Calculated properties

crystal & symmetry & functional & formation energy [eV per atom] \\
\hline
CoSc₂SiGe & C2/m & DFT-r2SCAN & -0.85 \\